Calculated properties

SnCdS2 (space group P3m1), on the lattice of SnHgS2
functional: DFT (r2SCAN)
wavenumber of the lowest-lying optical phonon at the Brillouin zone centre (negative if imaginary): 11.95 cm^-1